Computed values

Formula & Space group & Method & Second-order elastic constant C$_{44}$ [GPa] & Second-order elastic constant C$_{55}$ [GPa] & Second-order elastic constant C$_{66}$ [GPa] \\
\hline
orthorhombic ScAsTe & Pnma & r²SCAN & 50.0 & 42.6 & 65.7 \\